Crystal	Space group	Method	Sn-site Vzz [×10²¹ V/m²]	EFG asymmetry (Sn)	Mo-site Vzz [×10²¹ V/m²]	EFG asymmetry (Mo)	Magnitude of CQ(Mo) [MHz]	Highest Mo NQR frequency [MHz]
SnMoO2	P2/c	r2SCAN+U	13.2	0.09	3.87	0.22	2.06	0.611